First-principles data

Task: estimate the r²SCAN+rVV10 result for I41/amd TiO2 (anatase) as a freestanding (001) slab 6 cation layers thick (2×2 surface unit cell, area 57 Å², HF adsorbed on both sides, 6 on each) (remark: not checked against measurements; these methods wrongly put other TiO2 phases below rutile).
Answer: total energy referenced to the bulk P42/mnm rutile phase and isolated HF molecules (T = 0 K) -359.2 meV per cation and excess energy of the underlying bulk polymorph over bulk rutile (P42/mnm) -4.3 meV per cation